Simulation summary

1. Si [R-3m], Bi at a substitutional site (Bi_Si), under +1% of biaxial strain in the (111) plane, 1 in 32: DFT (PBEsol) unit cell dimension a 3.879 angstrom, unit-cell edge length c 9.448 angstrom, mean dopant-site bond length (CN = 4) 2.643 angstrom, per-atom volume change ΔV/V_0 0.770 %
2. ZrCo2 [Fd-3m]: r2SCAN meta-GGA electronic DOS in a window of about ±0.4 eV centered on the Fermi energy 1.159 states/eV per atom
3. In4AlAs5 [I-4]: PET-OMat-S (machine-learned potential) ΔH_f -0.28 eV atom⁻¹
4. GeSiO4 [I41md], (110) surface, 6.5 Å film: DFT-LDA electron affinity (EA) 5.85 eV